DFT results

| Compound | System | Method | Remark | Area-normalised count of contacts from film hydrogen to electrode titanium [per nm²] | Closest H(film)···Ti(electrode) contact [Å] | Average contact length d$_{avg}$ from hydrogen in the film to titanium in the electrode [Å] | Area-normalised count of contacts from film scandium to electrode titanium [per nm²] | Closest Sc(film)···Ti(electrode) contact [Å] | Average contact length d$_{avg}$ from scandium in the film to titanium in the electrode [Å] |
|---|---|---|---|---|---|---|---|---|---|
| a shorted capacitor of wurtzite Al0.67Sc0.33N (0001) between Ti-ended TiN(111) electrodes | 8 cation planes thick, ordered alloy with zigzag chains of the rarer cation, rock-salt TiN strained to fit the film, abrupt single-domain model, with 1/3 H added for each outermost cation at its top interface, polarized toward the top interface, at the interface that the polarization points toward | r2SCAN+rVV10 | not checked against measurements; the electrode is strained by up to 5.6% | 10.9 | 1.88 | 1.93 | 25.3 | 2.84 | 3.74 |